{"compound": "Pt(PF3)4(ads) on PtSi(011) (b < a < c setting) with outermost Si layer", "method": "optB88-vdW//rev-vdW-DF2", "remark": "the same calculation in rev-vdW-DF2 missed its lab check", "adsorption energy (negative if bound) [eV]": -0.73, "formation energy (against Pt(s), HF(g), PH3(g) and H2(g)) [eV]": -8.51}
{"compound": "amorphous InGaZnO4 of low density (5.24 g/cm³)", "system": "O atom (bonded to 1 In, 1 Ga and 1 Zn; 3.10 Å from the defect) at interstitial H (charge +1; as a hydroxyl; nearest metals In at 2.6 Å, In at 2.7 Å, In at 2.7 Å, Zn at 2.7 Å and Zn at 3.6 Å)", "method": "r²SCAN", "remark": "such values missed their lab check; a learned potential made the glass", "quadrupole coupling C_Q of ¹⁷O [MHz]": 4.23, "field-gradient asymmetry η": 0.73}
{"compound": "monoclinic HfO2", "space_group": "P21/c", "system": "vacancy of Hf, charge +1, spin 1/2, about C1 symmetry, nucleus: O with 3 Hf at 2.04 to 2.10 Å, 2.82 Å from the atom with the most spin", "method": "HSE06", "remark": "a lower, rearranged state exists; the state is in doubt", "isotropic ¹⁷O hyperfine coupling a [MHz]": -4.30, "axial ¹⁷O hyperfine coupling b (A∥ = a + 2b) [MHz]": -2.39, "net spin on the atom (in its Voronoi cell) [electrons]": 0.011, "net s spin on the atom (in its PAW sphere) [electrons]": 0.001, "net p spin on the atom (in its PAW sphere) [electrons]": 0.010}
{"compound": "dissociation of adsorbed Ti(NH3)Br4 into adsorbed Ti(NH3)Br3 and Br on the N/Ti-terminated TiN(100) surface", "method": "harmonic transition-state theory on RPBE//rev-vdW-DF2", "log10 of the forward rate constant in s⁻¹ (200 °C)": 5.4, "log10 of the forward rate constant in s⁻¹ (300 °C)": 6.6, "log10 of the forward rate constant in s⁻¹ (400 °C)": 7.5}
{"compound": "H-containing amorphous SiOCN (11 at.% H, simulated as Si40O40N18C10H14)", "system": "one Xe atom, at one cell's bottleneck, in a ring of 11 Si, 2 C, 2 N and 7 O atoms, centred 2.32 Å from the nearest atom of the undisturbed glass, closest contact Xe to H 2.56 Å, at the transition state", "method": "r2SCAN+rVV10", "remark": "the glass is a bond-switching model", "harmonic wavenumber of the guest with the glass held still (highest mode) [cm-1]": 130, "harmonic wavenumber of the guest with the glass held still (2nd highest mode) [cm-1]": 100}
{"compound": "bare NiSi(010) surface, indexed in Pnma with b as the shortest axis", "system": "reaction HfCl4 → HfCl3* + Cl* at a full inhibitor layer of aniline (bound by aniline → C6H6N* + H*; 2.7 per nm²), less one molecule per cell,, 1.13 nm² supercell, gas pressure 10 Pa", "method": "transition-state theory on optB88-vdW//r2SCAN+rVV10", "remark": "not checked against measurements; other bonds change too; the product can fall back, so it assumes a further step that takes 1 s; the slab has a lower form; with estimated vibrations", "log10 of the net rate per site in s⁻¹, ignoring competing reactions (150 °C)": -3.5, "log10 of the net rate per site in s⁻¹, ignoring competing reactions (250 °C)": -4.1, "log10 of the net rate per site in s⁻¹, ignoring competing reactions (350 °C)": -5.5}
{"compound": "cleavage of the Ti–O bond by aqueous H2PO4⁻ in the Ti(OH)3-OTi(OH)3 cluster model of TiO2", "system": "1 M etchant, 3 more waters treated explicitly, bond from the metal to the incoming group forms first", "method": "ωB97M-V/SMD//B3LYP-D4", "remark": "this method missed its lab check; includes the metal's uptake of water; the metal may hold too few waters; forms with a further bridge, which can be much lower, were left out", "electronic energy of the third intermediate relative to the separated reactants (with the bond whole and a new group other than water on the metal) [kJ/mol]": -95.5, "electronic energy of the fourth transition state relative to the separated reactants (Ti-O breaks) [kJ/mol]": -61.8, "electronic energy of the fourth intermediate relative to the separated reactants (with the bond whole and a new group other than water on the metal) [kJ/mol]": -78.3, "electronic energy of the fifth transition state relative to the separated reactants (Ti-O breaks) [kJ/mol]": -67.4, "electronic energy of the product complex relative to the separated reactants [kJ/mol]": -68.6}
{"compound": "I/Cu(111) with 1.5 I atoms nm⁻² adsorbed on the originally clean surface", "system": "A = 0.66 nm² per surface cell", "method": "r2SCAN+rVV10", "number of broken back bonds in the cell": 0.0}
{"compound": "gas-phase reaction Al(N(CH3)2)2(Me-amd) → Al(CH3NC(CH2)NCH3)(N(CH3)2) + HN(CH3)2", "system": "Me-amd: N,N'-dimethylacetamidinate", "method": "transition-state theory on CCSD(T)//PBE0-D3(BJ) with Lindemann falloff", "remark": "the same calculation in ωB97M-V missed its lab check on main-group rates; the saddle lies below the separated products", "log10 of the rate constant in s⁻¹ (300 °C, in 100 Pa of N2)": -4.5}
{"compound": "the gas-phase dissociative electron attachment e⁻ + MoCl3Br2 → MoCl2Br2⁻ + Cl", "method": "B2GP-PLYP-D3(BJ)//ωB97X-D3(BJ)", "remark": "not checked against measurements", "thermochemical threshold energy at 0 K [eV]": -0.63}
{"compound": "bare NiAl(110)", "system": "C atom (bonded to O and 2 C, and to Ni of the surface) of intact adsorbed acetone, coverage 1.08 per nm²", "method": "r2SCAN on r2SCAN+rVV10 geometries", "Bader charge of C (ground state) [e]": 0.26, "Bader charge of C (with the core hole, counting its charge) [e]": -0.58, "adsorbate's gain of Bader electrons with the core hole (which overstates the charge transfer)": 0.77}
{"compound": "gaseous Ru(CO)3(thf)⁻", "system": "doublet, anion of: tricarbonyl(tetrahydrofuran)ruthenium", "method": "ωB97X-D3(BJ)", "Hirshfeld charge on the Ru atom [e]": 0.08, "least positive Hirshfeld charge on one carbonyl ligand [e]": -0.38, "most positive Hirshfeld charge on one carbonyl ligand [e]": -0.31, "Hirshfeld charge on the tetrahydrofuran ligand [e]": -0.01, "Hirshfeld spin population on the Ru atom": 0.56, "lowest Hirshfeld spin population on one carbonyl ligand": 0.12}
{"compound": "reaction MoH2(EtCp)2* → MoH2(cyclo[C(CH2CH2)CHCHCHCH])(EtCp)* + H* on Mo(110)", "method": "optB88-vdW//rev-vdW-DF2", "remark": "this method puts whole depositions too far uphill", "reaction energy (each species adsorbed separately) [eV]": -0.45}
{"compound": "Ge-centred dangling bond with Si₂Ge back-bonds near the SiO2/Si0.25Ge0.75(001) interface with Si0.25Ge0.75 at its own relaxed lattice constant", "system": "1.4 Å into the Si0.25Ge0.75 from interface 1, total charge 0, reaction: Ge• + HF → Ge-F + H", "method": "HSE06 + transition-state theory with a kT/h prefactor", "remark": "one path at one site in one model; the released atom ends up bonded, not free; not checked against measurements", "log10 of the zero-point-corrected forward rate per second (at 125 °C)": -6.4, "log10 of the zero-point-corrected forward rate per second (at 400 °C)": 1.7, "log10 of the zero-point-corrected reverse rate per second (at 125 °C)": -2.0, "log10 of the zero-point-corrected reverse rate per second (at 400 °C)": 4.3}
{"compound": "Ge(100)-(2×1), with one SH and one H on each dimer, and every SH on the same side of the row", "system": "band of the S-H stretch of SH bonded to Ge (4 modes per cell), 1.3 nm² cell", "method": "rev-vdW-DF2", "mean length of the stretching bonds [Å]": 1.362}
{"compound": "appearance of H⁺ from gaseous HfHF under electron impact (co-products: HfF + 2 e⁻)", "method": "r2SCAN-D4//ωB97X-D3(BJ)", "remark": "not checked against measurements", "thermochemical threshold energy at 0 K [eV]": 16.42}
{"compound": "the gas-phase dissociation TeBr4⁺ → TeBr3 + Br⁺", "method": "ωB97M-V//ωB97X-D3(BJ)", "remark": "not checked against measurements", "dissociation energy at 0 K [eV]": 4.21}
{"compound": "C diffusion into the Ta(110) surface", "system": "C coverage 1.6 atoms/nm², from the most stable surface site to the most stable subsurface site up to 2.15 Å deep", "method": "RPBE on rescaled rev-vdW-DF2 geometries", "overall barrier (without zero-point energy) [eV]": 1.35}
{"compound": "one Mo atom on free-standing monolayer 1H-WS2 with O in place of one S of the upper face", "method": "RPBE on r2SCAN+rVV10 geometries", "remark": "not checked against measurements; from below, a trap on the path costs more to leave; assumes that the spin changes freely", "barrier to pass through the sheet from where it lands (from above) [eV]": 3.39, "barrier to pass through the sheet from where it lands (from below) [eV]": 3.32}
{"compound": "an isolated pair of neutral Be and Mn atoms", "system": "lowest electronic state found, classical scattering by the repulsive part of the potential, by centre-of-mass energy", "method": "scalar-relativistic r2SCAN", "remark": "not checked against measurements", "momentum-transfer cross section (at 100 eV) [Å²]": 1.67, "momentum-transfer cross section (at 300 eV) [Å²]": 0.888, "momentum-transfer cross section (at 1000 eV) [Å²]": 0.366, "momentum-transfer cross section (at 3000 eV) [Å²]": 0.143}
{"compound": "gaseous InH2(iPr)", "system": "name: dihydrido(isopropyl)indium", "method": "binary-encounter-Bethe (BEB) theory on Hartree-Fock orbitals with an ωB97M-V threshold", "remark": "not checked against measurements", "total electron-impact ionization cross section at 70 eV [Å²]": 13.2, "total electron-impact ionization cross section at 100 eV [Å²]": 12.8, "total electron-impact ionization cross section at 200 eV [Å²]": 10.2, "total electron-impact ionization cross section at 500 eV [Å²]": 6.10, "total electron-impact ionization cross section at 1000 eV [Å²]": 3.74}
{"compound": "diamond cubic Si", "space_group": "Fd-3m", "system": "As on Si's site next to Pt on Si's site, charge 0, spin 1/2, about Cs symmetry, nucleus: Si with 1 Pt at 2.33 Å and 3 Si at 2.33 to 2.40 Å, 2.33 Å from the atom with the most spin, mean of 2 alike", "method": "DD-PBE0 on HSE06 geometries", "net spin on the atom (in its Voronoi cell) [electrons]": 0.144}
{"compound": "amorphous Si2N2O functionalized with NH2 at 1.7/nm², OH at 3.4/nm² and NH at 3.4/nm²", "system": "reaction N-H* + GeH4 → N-GeH3* + H2, slab cell with a surface area of 1.18 nm²", "method": "ωB97M-V//r2SCAN+rVV10", "remark": "not checked against measurements; its edge-sharing tetrahedra may be unusually reactive; one patch of a glass that a learned potential made; the slab has a lower form", "reaction energy (from the separated reactants to the adsorbed products) [eV]": -0.03, "reaction energy (from the separated reactants to the separated products) [eV]": 0.06, "desorption energy of the gaseous product [eV]": 0.08}
{"compound": "surface reaction ScCl3(ads) + AlCl2(ads) → AlCl3(ads) + ScCl2(ads) on Al/Sc-terminated Al3Sc(111)", "method": "harmonic transition-state theory on RPBE//rev-vdW-DF2", "remark": "the barrier may be too low, as DFT didn't follow the whole path", "log10 of the forward rate constant in s⁻¹ (200 °C, per site at unit coverages)": 3.5, "log10 of the forward rate constant in s⁻¹ (300 °C, per site at unit coverages)": 5.2, "log10 of the forward rate constant in s⁻¹ (400 °C, per site at unit coverages)": 6.3, "log10 of the backward rate constant in s⁻¹ (300 °C, per site at unit coverages)": 13.1}